First-principles data

* elementary step MoOCl$_{4}$* → MoOCl$_{3}$* + Cl* on H-covered Mo(321) with 10.8 preadsorbed H atoms per nm², lateral cell area: 1.11 nm²: r2SCAN+rVV10//rev-vdW-DF2 (remark: the same calculation in rev-vdW-DF2 missed its lab check on clean surfaces' barriers; it may split as it lands; the top lies below the separated reactants or products) energy barrier for the surface reaction from the adsorbed initial state -0.02 eV
* SiH$_{2}$I* → SiHI* + H* on Si-terminated TiSi(210) (b < c < a): optB88-vdW//rev-vdW-DF2 (remark: the same calculation in rev-vdW-DF2 missed its lab check) energy barrier for the surface reaction from the adsorbed initial state 0.45 eV
* the reaction NH2N* → NHN* + H* on Ru(10-15): rev-vdW-DF2 (remark: this method missed its lab check) energy barrier for the surface reaction from the adsorbed initial state 0.67 eV
* reaction Ta(N(CH3)2)2(NH3)* → Ta(N(CH3)2)2* + NH3* on N-terminated ε-TaN(10-11): optB88-vdW//rev-vdW-DF2 (remark: the same calculation in rev-vdW-DF2 missed its lab check) energy barrier for the surface reaction from the adsorbed initial state 0.69 eV